Simulation summary

Cs2BaZrS4 (space group P-3m1)
functional: PET-OMat-S (machine-learned potential)
heat of formation: -1.31 eV/atom

MnCoB₂ (space group No. 119)
functional: DFT-LDA
remark: doubtful: it includes the strain energy of another functional's geometry
heat of formation: -0.52 eV/atom